- clean monoclinic HfO$_{2}$(001) slab, Mo atom (bonded to 2 O and 2 Cl, and to 2 O of the surface) of intact adsorbed MoO2Cl2, coverage 0.95 per nm²: r2SCAN+rVV10 (remark: the surface is metastable, as it has a lower form; partly dissociated, with a bond stretched by over 18%; at best metastable, as a reacted form is lower; a bond of the surface opens) shortest bond length Mo-O 1.67 Å, longest bond length Mo-O 1.82 Å, shortest bond length Mo-Cl 2.28 Å, longest bond length Mo-Cl 2.67 Å, shortest bond length Mo-O (to the surface) 1.92 Å, longest bond length Mo-O (to the surface) 2.19 Å
- Mo(110)-(2×1) with 0.5 ML of O in threefold hollow sites, surface Mo atom (bonded to 2 O and 10 Mo, and to N of the adsorbate; 1.1 Å below the adsorbate-free surface's top heavy atom) beside intact adsorbed Hf(NMe2)4, coverage 0.89 per nm²: r2SCAN+rVV10 (remark: partly dissociated, with a bond stretched by over 18%; at best metastable, as a reacted form is lower) shortest bond length Mo-O 2.06 Å, longest bond length Mo-O 2.16 Å, shortest bond length Mo-Mo 2.51 Å, longest bond length Mo-Mo 3.24 Å, bond length Mo-N (to the adsorbate) 2.47 Å
- OH-terminated Si(111) (one OH per surface Si atom), Mo atom (in ClMoO2; bonded to 2 O and Cl, and to O of the surface) of the adsorbed product of the step O-H* + MoO2Cl2 → O-MoO2Cl* + HCl, coverage 0.87 per nm²: r2SCAN+rVV10 (remark: an idealized termination; the product may have lower forms) shortest bond length Mo-O 1.69 Å, longest bond length Mo-O 1.71 Å, bond length Mo-Cl 2.25 Å, bond length Mo-O (to the surface) 1.82 Å, height above the adsorbate-free surface's top heavy atom 1.6 Å
- bare β-Ga2O3(010), Mo atom (in ClMoO2; bonded to 2 O and Cl, and to 2 O of the surface) of the adsorbed product of the step MoO2Cl2 → MoO2Cl* + Cl*, coverage 0.73 per nm²: r2SCAN+rVV10 (remark: the surface is metastable, as it has a lower form; the product may have lower forms) shortest bond length Mo-O 1.67 Å, longest bond length Mo-O 1.78 Å, bond length Mo-Cl 2.63 Å, shortest bond length Mo-O (to the surface) 1.84 Å, longest bond length Mo-O (to the surface) 1.94 Å, height above the adsorbate-free surface's top heavy atom 1.4 Å
- bare amorphous InGaZnO$_{4}$ substrate, Mo atom (bonded to 2 O and 2 Cl, and to 2 O of the surface) of intact adsorbed MoO2Cl2, coverage 0.86 per nm²: r2SCAN+rVV10 (remark: one small patch, and a learned potential made the glass; partly dissociated, with a bond stretched by over 18%; at best metastable, as a reacted form is lower) shortest bond length Mo-O 1.67 Å, longest bond length Mo-O 1.73 Å, shortest bond length Mo-Cl 2.44 Å, longest bond length Mo-Cl 2.66 Å, shortest bond length Mo-O (to the surface) 1.93 Å, longest bond length Mo-O (to the surface) 2.41 Å
- clean wz-ZnO(10$\bar{1}$0) surface, Mo atom (in ClMoO2; bonded to 2 O and Cl, and to 2 O of the surface) of the adsorbed product of the step MoO2Cl2 → MoO2Cl* + Cl*, coverage 0.75 per nm²: r2SCAN+rVV10 (remark: the product may have lower forms) shortest bond length Mo-O 1.66 Å, longest bond length Mo-O 1.75 Å, bond length Mo-Cl 2.46 Å, shortest bond length Mo-O (to the surface) 1.96 Å, longest bond length Mo-O (to the surface) 2.10 Å, height above the adsorbate-free surface's top heavy atom 1.4 Å
- hydroxylated rutile SnO2(110), with 4.7 terminal OH and 4.7 bridging OH per nm², Mo atom (in ClMoO2; bonded to 2 O and Cl, and to O of the surface) of the adsorbed product of the step O-H* + MoO2Cl2 → O-MoO2Cl* + HCl, coverage 0.78 per nm²: r2SCAN+rVV10 (remark: the product may have lower forms) shortest bond length Mo-O 1.68 Å, longest bond length Mo-O 1.72 Å, bond length Mo-Cl 2.29 Å, bond length Mo-O (to the surface) 1.81 Å, height above the adsorbate-free surface's top heavy atom 1.6 Å